According to PBEsol, Ni3Ti5 (P4/mmm) has an elastic constant C33 of 175.2 GPa, an elastic constant C44 of 73.13 GPa, a Poisson's ratio (Hill average) of 0.359, a longitudinal speed of sound in a polycrystal of 5.948 km/s, a transverse speed of sound in a polycrystal of 2.791 km/s and an elastic Debye temperature of 388.9 K.
According to SevenNet-l3i5 (machine-learned potential), CuMg2As2O8 (P-1) has a shear modulus (Hill average) of 34.95 GPa, a Young's modulus (Hill average) of 89.44 GPa, a Poisson's ratio (Hill average) of 0.279, a longitudinal speed of sound in a polycrystal of 5.377 km/s, a transverse speed of sound in a polycrystal of 2.975 km/s and an elastic Debye temperature of 423.9 K.
At the HSE06 level, a (1 0 0)-oriented SnHgNa2Se4 surface (I-4) (6.7 Å film) shows an ionization energy of 6.48 eV.
At the OFR2 level, Ta4Nb3 (R-3m) shows a density of states within about 0.4 eV of the Fermi level of 1.369 states/eV per atom.
At the LDA level, a neutral Al-on-Co antisite (site 2 of 2) in TaCo6Al (P-6m2) (24-atom cell, from the pure elements) (remark: doubtful: it includes the strain energy of another functional's geometry) shows a formation energy of -1.08 eV.
At the BEEF-vdW level, CuHg3Co4S8 (R-3m) (remark: doubtful: it includes the strain energy of another functional's geometry) shows an energy of mixing from HgCoS2 and CuCoS2 in the R-3m structure of 32.16 meV/atom.
At the r2SCAN level, Ni substituting for Cu in Sc2Rh5CuB2 (P4/mbm) (1 in 4) shows a substitution energy of 0.36 eV.
According to PBEsol, Be2CdSeS2 (Cc) has a mean electron effective mass of 0.42 m_e.
According to HSE06, a (1 0 0)-oriented EuOBr surface (P4/nmm) (9.9 Å film) (remark: doubtful: it includes the strain energy of another functional's geometry) has a surface energy of 0.80 J/m2.
According to r2SCAN, a Co-for-Ni substitution (CoNi) (next to 4 Fe and 8 Ni) in Ni7Pt2Fe3 (P4/mmm) (1 in 28) has a density of states within about 0.4 eV of the Fermi level of 0.594 states/eV per atom, a spin polarisation near the Fermi level of -58.01 %, a net spin moment of the cell of 64.2 μB and a largest spin moment on one atom of 3.343 μB.
At the rev-vdW-DF2 level, a two-dimensional structure of AlScCl6 (R3) (1 layer) shows a calculated band gap of 3.80 eV.
At the HSE06 level, La substituting for Ca in CaIn2Ge2 (P-3m1) (1 in 6) shows a substitution energy of -0.59 eV.
At the HSE06 level, TiWO4 (P2_1) shows a calculated band gap of 0.47 eV.
At the PBEsol level, a neutral missing Bi atom (VBi) (site 1 of 3) in Bi2S3 (P-1) (30-atom cell, Bi-rich) shows a formation energy of 2.77 eV.
According to r2SCAN, neutral interstitial N (N_i) in AlGaBN3 (Cmc2_1) (24-atom cell) has a net spin moment of the cell of 1 μB and a largest spin moment on one atom of 0.244 μB.
According to r2SCAN+rVV10, a N-for-O substitution (NO) in ReOCl4 (I4) (1 in 5) has a net spin moment of the cell of 4 μB and a largest spin moment on one atom of 0.400 μB.
According to DD-r2SCANH, neutral interstitial As (As_i) in ordered Ba2AsCl0.5I0.5 (P2/m) (32-atom cell) has a calculated gap between filled and empty levels of 1.408 eV, a net spin moment of the cell of 1 μB and a largest spin moment on one atom of 0.267 μB.
At the GAM level, the (010) surface of Rb2P2MnS6 (P21/c) (18.3 Å film) (remark: doubtful: it includes the strain energy of another functional's geometry) shows a surface energy of 0.14 J/m2.
At the SCAN+rVV10 level, a neutral S interstitial in Sb6S2Te7 (P-1) (30-atom cell, from the pure elements) (remark: doubtful: it includes the strain energy of another functional's geometry) shows a formation energy of 0.33 eV.
According to PBEsol, a Pb-for-In substitution (PbIn) (next to 2 P and 2 Te) in In3AgP2Te2 (P-4m2) (1 in 12) has a substitution energy of 1.07 eV.
According to PET-OMAD-S (machine-learned potential), ordered In0.25Al0.75As0.75Sb0.25 (R3m) has a formation energy of -0.27 eV/atom.
At the r2SCAN level, Ni12TiSb3 (P4/mmm) shows a density of states within about 0.4 eV of the Fermi level of 0.657 states/eV per atom.
At the GFN1-xTB (tight binding) level, Chevrel-phase Mo6NaSe8 shows a density of states within about 0.4 eV of the Fermi level of 0.818 states/eV per atom.
At the LDA level, a (10-11)-oriented Ag3Au2 surface (R-3m) (9.9 Å film) shows a density of states within about 0.2 eV of the Fermi level of 0.313 states/eV per atom.
At the rVV10 level, an As-for-Se substitution (AsSe) (site 2 of 3) in Mo3TiS5Se3 (Cm) (1 in 6) shows a substitution energy of 1.39 eV.
At the HSE06 level, TiMn2Se4 (P-1) shows a net magnetic moment of 1.43 μB/atom.
According to r2SCAN, a (1 0 0)-oriented NbLaPO surface (P4/nmm) (6.0 Å film) has a mean distance to the nearest neighbour of 2.383 Å, a distance between the film's outermost nuclei of 4.058 Å and a shortest distance between two atoms of 2.256 Å.
At the MS-B86bl level, a P-for-S substitution (PS) (site 1 of 2) in ordered CdS0.6Se0.4 (Cm) (1 in 9) (remark: doubtful) shows a net spin moment of the cell of 0.455 μB and a largest spin moment on one atom of 0.086 μB.
According to HSE06+D3, P2S7 (P-1) has a calculated widest gap near the Fermi level of 2.983 eV and a calculated gap between filled and empty levels of 2.983 eV.
At the PBEsol level, LaCu2AsP (Cmcm) shows a calculated band gap of 0.00 eV.
At the mBEEF level, a Pt-for-Ag substitution (PtAg) in Zn8Ag2Ir (Immm) (1 in 8) (remark: doubtful: it includes the strain energy of another functional's geometry) shows a substitution energy of -1.61 eV.
According to r2SCAN+rVV10, a Bi-for-Mg substitution (Bi_Mg) in VMgO3 (Cmcm) (1 in 6) (remark: doubtful) has a calculated widest gap near the Fermi level of 1.874 eV.